DFT results

- zinc-blende GeSi: DFT (LDA) mean atomic volume 20.6 A^3/atom
- Ga$_8$SSe$_7$ in P3m1, #156, (0001) biaxial strain, ε = +1%: PBE+D3(BJ) mean atomic volume 24.4 A^3/atom